Computed values

## C on Si's site near the interface of nitrided SiO2 on the polar faces of 4H-SiC, 5.8 Å into the 4H-SiC from interface 1, the Si face, (0001), of 4H-SiC against nitrided SiO2
HSE06 results
remark: one site in one model; shallow levels aren't counted
charge state stable throughout the bandgap of 4H-SiC: 0.00 e